Calculated properties

At the hybrid DFT (HSE06) level, Sc on the Si site in disilicon dinitride oxide (Cmc21, #36) (charge 0, spin 1/2, about C1 symmetry, nucleus: Sc with 1 O at 1.87 Å and 4 N at 1.98 to 2.86 Å, part of the defect, 2.19 Å from the atom with the most spin) (remark: not checked against measurements) shows a quadrupole coupling eQVzz/h of ⁴⁵Sc of -53.3 MHz and a field-gradient asymmetry η of 0.74.

According to PBE0-D3(BJ)/SMD//B3LYP-D4, the wet-etch step in which liquid water breaks the Si-H bond of the silicon model cluster Si(SiH3)3-H (no further explicit solvent waters, etchant at 1 M, direct pathway, no adduct) (remark: this method missed its lab check) has a Gibbs energy barrier at 25 °C (largest rise from the reactants or any minimum reached first) of 182.5 kJ/mol and a log10 of the Eyring rate per bond in s⁻¹ (25 °C, in pure water) of -19.2.

At the PBEsol on r2SCAN geometries level, an added Fe atom in a-SiCN:H (H content 39 at.%) (0 charge state, average over supercells) (remark: not checked against measurements; the glass is a bond-switching model; charge or spin leaves the guest in some cells; an electronic state is unsure) shows a barrier to migrate 10 Å from its lowest site of 2.32 eV.

At the LAK with a full core hole on r2SCAN geometries level, an O atom (of a hydroxyl; neighbours Ga at 1.85 Å (which has 4 O), Zn at 2.01 Å (5 O); H at 0.966 Å; 0.97 Å from the defect) at interstitial H (charge +1; as a hydroxyl; nearest metals Ga at 2.5 Å, Zn at 2.6 Å, Ga at 2.8 Å, Ga at 3.4 Å and Zn at 3.5 Å) in a-Ga-Zn-O (cation ratio Ga:Zn = 5:1) (1 eV broadening, energies calibrated against the measured ZnO peak) (remark: not checked against measurements; a learned potential made the glass; includes a lasting rearrangement of the glass) shows a peak cross-section of the O K-edge absorption (1st of 4 peaks) of 1.22 Mb, a peak cross-section of the O K-edge absorption (2nd of 4 peaks) of 1.13 Mb, a peak cross-section of the O K-edge absorption (3rd of 4 peaks) of 0.49 Mb and a peak cross-section of the O K-edge absorption (4th of 4 peaks) of 0.46 Mb.

At the detailed balance with unit sticking on RPBE//rev-vdW-DF2 level, the SiBr2I2 adsorbate on a Mo/Si-terminated (110) slab of tetragonal MoSi2 (remark: the same calculation in rev-vdW-DF2 missed its lab check on binding energies) shows a log10 of the desorption rate constant in s⁻¹ (200 °C) of 4.1, a log10 of the desorption rate constant in s⁻¹ (300 °C) of 6.4 and a log10 of the desorption rate constant in s⁻¹ (400 °C) of 8.0.

According to detailed balance with unit sticking on r2SCAN+rVV10//rev-vdW-DF2, Ni(dmap)2 adsorbed on Al-terminated NiAl(100) (dmap: 1-dimethylamino-2-propoxide) (remark: the same calculation in rev-vdW-DF2 missed its lab check on binding energies; a bond is so stretched that an adsorbate may be little more than its pieces) has a log10 of the desorption rate constant in s⁻¹ (200 °C) of -43.6, a log10 of the desorption rate constant in s⁻¹ (300 °C) of -32.8 and a log10 of the desorption rate constant in s⁻¹ (400 °C) of -25.2.

According to LAK on r2SCAN geometries, Br-doped wurtzite CdSe (P6₃mc) with 6.25% of the Se sites replaced by Br (1.1×10²¹ cm⁻³) (regular array of uncharged dopant atoms, r2SCAN+rVV10-optimized cell of the undoped host, spin-orbit effects omitted) (remark: the same calculation in HSE06 missed its lab check) has a rise of the absorption edge (undoped host with as many electrons in rigid bands) of 1.501 eV, an optical effective mass (undoped host with as many electrons in rigid bands) of 0.471 m_e and a unscreened plasma energy (undoped host with as many electrons in rigid bands) of 1.79 eV.

At the HSE06 (relaxed in HSE06) level, the V_O–H complex, with one H inside the vacancy, in a-InGaSnZnO (In:Ga:Sn:Zn = 2:1:1:2) (Fermi level at the conduction-band minimum, relative to ½O2 and ½H2) (remark: a learned potential made the glass; not checked against measurements; some of its traps are shallow in r2SCAN, and may ionise in a larger cell; at some sites another trap is over 1 eV lower) shows a standard deviation over sites of the formation energy (charge -1) of 0.52 eV.

At the binary-encounter-Bethe (BEB) theory on G0W0 levels//ωB97X-D3(BJ) level, gaseous As(tBu)Cl2 (name: (tert-butyl)dichloroarsine) (remark: not checked against measurements) shows an electron energy at the peak of the ionization cross section of 68 eV.

At the ωB97M(2) with measured sublimation enthalpies and rev-vdW-DF2's formation energy of the solid level, the reaction 5 Ti(CH3)2Cp2(g) + 13 Si2H6(g) → Ti5Si3(s) + 10 cyclo[CH(SiH3)CHCHCHCH](g) + 5 C2H4(g) + 3 H2(g) + 13 SiH4(g) (remark: the same calculation in ωB97M-V missed its lab check) shows a reaction enthalpy at 298 K of 4.28 eV.

According to PBEsol on rescaled r2SCAN geometries (VASP), substitutional Hg solute on the Cd site at the (0001) deformation fault (I2) in cadmium(II) selenide (P63mc, #186) (net charge 0 e) (remark: not checked against measurements) has a segregation energy (on the site nearest the fault plane, negative if bound) of -0.009 eV.

At the DFT (r2SCAN) level, a Zn atom (bonded to 4 O; to 5 O without the defect; 2.59 Å from the defect) at an O vacancy holding one H (charge -1; as H on metal; the missing O was bonded to 1 Ga and 3 Zn; nearest metals Ga at 1.8 Å, Zn at 2.0 Å, Zn at 2.0 Å, Zn at 2.6 Å and In at 3.3 Å) in amorphous 1:3:6 indium-gallium-zinc oxide (remark: such values missed their lab check; a learned potential made the glass; it may ionize in a larger cell; metals trap two of the electrons, and in HSE06 such forms are almost never as stable as charge +1) shows a quadrupole coupling C_Q of ⁶⁷Zn of 16.7 MHz and a field-gradient asymmetry η of 0.11.

At the RPBE//rev-vdW-DF2 level, the reaction SiHCl3* → SiHCl2* + Cl* on Si-terminated C54-TiSi2(111) precovered with 13.2 F per nm² (1.36 nm² cell) (remark: the surface itself rearranges; the layer rearranges into a lower form than its reference; counts from the reactant's rearranged layer; the search may have missed a lower arrangement of the layer; may include a further rebuilding of the surface; the layer is metastable; further bonds break past the saddle; the reactant is unbound in this method, so this means little) shows an activation barrier from the adsorbed reactant of 3.18 eV.

At the DD-PBE0 on HSE06 geometries level, the N–Y complex (N(i)–Y(Al)) in wurtzite aluminium nitride (P63mc, #186) (q = +1, S = 1, approximate C1 symmetry) (remark: such values missed their lab check; not corrected for spin contamination) shows a zero-field splitting D (spin-spin part only) of 22425 MHz and a size of the zero-field splitting E (spin-spin part only) of 220 MHz.

According to DFT (r2SCAN), interstitial O paired with Si substituting for Mo in molybdenum (Im-3m, #229) (pair at 2.76 Å in a cell of 108 lattice sites, no bridging host atoms, 5 Mo in the first shell of O) (remark: not checked against measurements; the interaction reaches far, so further shells and periodic images may matter) has a binding energy (positive if they attract) of 0.179 eV.

According to rev-vdW-DF2, the reaction Rh(C2H4)2(acac)* + O* → Rh(C2H4)2* + CH3C(O)2CHC(CH3)O* on Rh(211) precovered with 7.9 O per nm² (1.78 nm² cell, acac: acetylacetonate) (remark: this method missed its lab check on clean surfaces' barriers; the surface itself rearranges; the layer rearranges into a higher form than its reference, and a lower one may exist; the barrier may be too high, as the path starts above the reactants' lowest state; only an estimate, as no saddle converged) has an activation barrier from the separately adsorbed reactants of 2.93 eV.

According to HSE06 on r2SCAN+rVV10 geometries, layered hexagonal (held flat) AlN with C on 4.17% of the anion sites and O on 4.17% of the anion sites (Al48C2N44O2 supercell, zero stress) (remark: not checked against measurements) has an energy relative to the wurtzite phase of 201.8 meV per formula unit.

At the LAK on r2SCAN geometries level, an O atom (bonded to 2 In and 1 Ga; 2.73 Å from the defect) at an O vacancy with one H 4.4 Å away (charge +1; as H on metal; the missing O was bonded to 1 In and 2 Ga; the metals nearest to the vacant site are Ga at 2.1 Å, Ga at 2.5 Å, In at 2.7 Å, In at 3.1 Å and Ga at 3.2 Å) in a-In-Ga-O (cation ratio In:Ga = 2:1) (remark: such values missed their lab check; a learned potential made the glass) shows a quadrupole coupling C_Q of ¹⁷O of 4.69 MHz.

At the ωB97X-D3(BJ) level, the transition state of the gas-phase reaction Ru(cymene) + Si(OH)3(Si(OH)3) → Ru(Si(OH)3)2(cymene) (singlet path; second reactant: a molecular model of an oxygen vacancy, which is an Si-Si bond; surface modeled: silica; cymene: p-cymene) shows a magnitude of the imaginary frequency of 207 cm-1, a Ru-O distance (additional bond between the two reactants) of 2.29 Å, a Ru-O Mayer bond order (additional bond between the two reactants) of 0.22 and a total Hirshfeld charge on the first reactant's atoms of 0.25 e.

According to r2SCAN+rVV10, an O atom (bonded to H and C; donating an H bond to O) of intact adsorbed acetylacetone (enol) on bare In0.5Ga0.5As(110) (coverage 0.69 per nm²) (remark: the alloy is an ordered stand-in) has a bond length O-H of 1.01 Å, a bond length O-C of 1.32 Å, a hydrogen-bond length from H to its acceptor (donated to O) of 1.54 Å and a height above the adsorbate-free surface's top heavy atom of 1.4 Å.

According to HSE06-D3(BJ)//r2SCAN+rVV10 with a ωB97M-V cluster correction, the reaction O-H* + SiH3(NiPr2) → O-SiH2(NiPr2)* + H2 (first ligand exchange) on amorphous SiO2 with 4.1 OH per nm² (1.45 nm² cell) (remark: r2SCAN+rVV10 missed its lab check on barriers; one patch of a glass that a learned potential made) has an activation barrier (from the adsorbed state) of 1.74 eV.

At the r2SCAN+rVV10//rev-vdW-DF2 level, Ni(PF3)4 on Ni/Si-terminated NiSi(111) in the presence of preadsorbed PF3 (1.9 × 10¹⁴ cm⁻²) (A = 1.54 nm²) (remark: the same calculation in rev-vdW-DF2 missed its lab check on clean surfaces) shows an adsorption energy (negative if bound) of -0.82 eV and a change in adsorption energy from the clean surface (positive if weaker) of -0.19 eV.

According to r2SCAN-D4/SMD//B3LYP-D4, cleavage of the Si–O bond in Si(CH3)(OH)2-OSiH3, a molecular model of low-k organosilicate glass, by the F⁻ ion in water (1 further explicit water, etchant at 1 mol/L, associative path) (remark: this method missed its lab check; with so few waters the separated reactants lie too high, so the etchant seems too reactive) has a Gibbs energy of the reactant complex relative to the separated reactants (25 °C) of -24.4 kJ/mol, a Gibbs energy of the first transition state relative to the separated reactants (Si-F forms, 25 °C) of 8.6 kJ/mol, a Gibbs energy of the intermediate relative to the separated reactants (adduct, 25 °C) of 0.1 kJ/mol, a Gibbs energy of the second transition state relative to the separated reactants (Si-O breaks, 25 °C) of 17.5 kJ/mol and a Gibbs energy of the product complex relative to the separated reactants (25 °C) of -16.1 kJ/mol.

At the DFT (r2SCAN) level, interstitial Hf in amorphous Ta50Si20N30 (relaxed from the largest voids, site-averaged) (remark: a learned potential made the glass) shows a Bader charge of Hf (at the easiest hop's saddle) of 1.41 e, a Bader volume of Hf (at the easiest hop's saddle) of 14.6 Å³, a magnetic moment of Hf (at the easiest hop's saddle) of 0 μB and a distance from Hf to its nearest atom (at the easiest hop's saddle) of 2.25 Å.

According to optB88-vdW//rev-vdW-DF2, H(ads) on tetragonal WSi2(112) with Si termination and 7.2 F(ads) per nm² already present (A = 1.24 nm²) (remark: the same calculation in rev-vdW-DF2 missed its lab check on clean surfaces; the surface itself rearranges; may include a further rebuilding of the surface) has a formation energy (against H2(g)) of -0.26 eV and a change in adsorption energy from the clean surface (positive if weaker) of 0.32 eV.

At the RPBE on rescaled r2SCAN geometries level, a self-supporting film (orientation (110), thickness 0.83 nm) of osmium monosilicide (Pm-3m, #221) (thickness of 4 atomic planes) shows a density of states at the Fermi level of 0.429 states/(eV atom).

According to HSE06 on r2SCAN+rVV10 geometries, Al,Mo-codoped polar orthorhombic HfO2 (Pca2₁) with 6.25% Al and 3.12% Mo on the cation sites (stress-free, one Hf29Al2MoO64 SQS, most favourable unconstrained ferroelectric reversal path identified in a cell of 32 f.u.) (remark: the saddle is unconfirmed) has a computed band gap (at the transition state) of 3.54 eV.

At the r2SCAN ΔSCF on r2SCAN+rVV10 geometries level, a C atom (in C2H6In; bonded to 3 H and In; C-In 2.18 Å) of the adsorbed product of the step O-H* + InMe3 → O-InMe2* + CH4 on Y2O3(111) (bixbyite, hydroxylated, bridging OH: 3.1 nm⁻²) (surface coverage 0.52 nm⁻²) (remark: its lab check passed, but had no case like this; the product may have lower forms) shows a core-level C 1s binding energy (from the vacuum level of the adsorbate-free surface, calibrated to one measured line) of 288.19 eV.

At the r2SCAN+rVV10 level, the reaction AsH3(g) → AsH2* + H* (dissociative adsorption; AsH2 goes to the Ga atom and H to the N atom) at two bonded surface atoms (bare Ga and bare N) on bare (11-20) face of GaN (simulation cell of area 1.14 nm²) (remark: charges from the smooth valence density) shows a Bader charge of the reacting N atom at the transition state of -1.50 e, a Bader charge of the reacting Ga atom at the transition state of 1.54 e, a Bader charge of the reacting As atom at the transition state of 0.31 e and a Bader charge of the reacting H atom at the transition state of 0.17 e.

At the r2SCAN+rVV10//rev-vdW-DF2 level, the reaction N2H4* → 2 NH2* on Ir(111) precovered with 1.9 hfac per nm² (1.61 nm² cell, hfac: hexafluoroacetylacetonate) (remark: the same calculation in rev-vdW-DF2 missed its lab check on clean surfaces' barriers; the barrier may be too low, as DFT didn't follow the whole path) shows an activation barrier from the adsorbed reactant of 0.70 eV.

At the DFT (r2SCAN) level, an additional Cl atom in a-W2N (single cell, lowest-energy site, W neighbors at 2.37, 2.46, 2.60 and 2.69 Å) (remark: a most stable site has a host atom moved to another place, and a lower one may have been missed; a learned potential made the glass) shows a Bader charge of Cl of -0.66 e, a rough partial volume of Cl of 16.6 Å³ and a largest displacement of a host atom (one of N) of 3.02 Å.

According to HSE06//r2SCAN+rVV10, the reaction O(surface) + 1/2 S2(g) → S(surface) + 1/2 O2(g) on rearranged form of bare monoclinic ZrO2(001), after replacing 5.6 O per nm² by S (1.07 nm² cell) (remark: not checked against measurements; a rebuilt layer, which a real surface needn't reach) has a mean reaction energy (from zero up to this coverage) of 1.66 eV.